- rearranged form of amorphous HfO2 with F, then modified (added HF: 0.8 per nm²), recoil ejection of H from the surface, PKA: H with 1 H–O bond to the surface, depth from topmost atom: 2.64 Å, E_PKA = 7.959 eV, direction: outward normal, cell: 1.19 nm², temperature: 0 K, one trajectory: r²SCAN molecular dynamics (remark: a learned potential made the glass) displacement of H along the outward surface normal after 1.39 fs 0.54 Å, displacement of H along the outward surface normal after 2.85 fs 1.07 Å, displacement of H along the outward surface normal after 4.53 fs 1.58 Å, displacement of H along the outward surface normal after 6.55 fs 2.04 Å, displacement of H along the outward surface normal after 9.23 fs 2.52 Å, displacement of H along the outward surface normal after 12.5 fs 3.00 Å